Simulation summary

SrMg3Cu8 (space group P3m1), Zn substitutional on Cu (Zn_Cu) (next to 6 Cu, 3 Mg and 3 Sr), 1 in 24
functional: DFT (r2SCAN)
average DOS within approximately ±0.4 eV of the Fermi level: 0.360 states/eV per atom

Al4Zr2C5 (space group C2/m), Co substitutional on Al (Co_Al) (site 2 of 2), 1 in 12
functional: r²SCAN+rVV10
energy of substitution: 2.33 eV

Ir4Al(001) slab (space group I4/m), 9.6 Å film
functional: SevenNet-l3i5 (machine-learned potential)
γ_surf: 2.43 J/m²

GaCl (space group C2/m), neutral Cl antisite on the Ga site (Cl_Ga), 32-atom cell
functional: rVV10
remark: doubtful
net spin magnetisation per cell: 0.499 μB
highest spin magnetic moment among all atomic sites: 0.060 μB

MgRh4NiIn2 (space group P4/mmm)
functional: DFT (PBEsol)
average DOS within approximately ±0.4 eV of the Fermi level: 0.729 states/eV per atom
spin polarization ratio near the Fermi energy: -32.46 %
highest spin magnetic moment among all atomic sites: 0.886 μB

Ti2WCo3Ge3 (space group Amm2), (010) surface, 20.9 Å film
functional: HSEsol
remark: doubtful: it includes the strain energy of another functional's geometry
γ_surf: 2.04 J/m²

Y2Ir3Zn (space group R-3m), Mn substitutional on Ir (Mn_Ir), 1 in 12
functional: DFT (r2SCAN)
energy of substitution: 0.65 eV

RuRhNi2Cu8 (space group I4/mmm)
functional: DFT (r2SCAN)
remark: doubtful: it includes the strain energy of another functional's geometry
mixing enthalpy with respect to P4/mmm RhNiCu4 and P4/mmm RuNiCu4: 3.107 meV per atom

Zr2Ni2GaSb (space group I-42d)
functional: DFT (r2SCAN)
volume: 18.0 Å³ per atom

SrRh2B2 (space group Fddd), (010) surface, 9.3 Å film
functional: PBEsol+DMFT
maximum PM-phase persistent d-shell moment: 0.035 μB
highest instantaneous on-site magnetic moment of the d electrons: 1.207 μB
quasiparticle mass renormalisation: 1.035

SrZn2As2, (100) slab, about 8 Å thick (on the ordered crystal's own axes), with Bi for the outermost As
functional: DFT (PBEsol)
average DOS within approximately ±0.2 eV of the Fermi level: 0.422 states/eV per atom

Sc2AgGa2 (space group P4/mbm)
functional: hybrid DFT (HSE06)
average DOS within approximately ±0.4 eV of the Fermi level: 0.481 states/eV per atom

FeMoO4 (space group F-43m), S substitutional on O (S_O), 1 in 16
functional: hybrid DFT (HSE06)
average DOS within approximately ±0.4 eV of the Fermi level: 0.000 states/eV per atom
net spin magnetisation per cell: 16 μB
highest spin magnetic moment among all atomic sites: 3.483 μB

SrLaCoH6 (space group F-43m), neutral La interstitial (La_i), 36-atom cell
functional: r²SCAN+SOC
remark: doubtful
net spin magnetisation per cell: 10.79 μB

Ga4Al2PSb4As (space group P1)
functional: PET-OMat-S (machine-learned potential)
volume: 27.3 Å³ per atom

La4RuGa2 (space group P1), neutral Ru antisite on the La site (Ru_La) (site 4 of 8), 28-atom cell
functional: hybrid DFT (HSE06)
remark: doubtful: a reported test of magnetic order or of stability may not show what is said of it
average DOS within approximately ±0.4 eV of the Fermi level: 0.636 states/eV per atom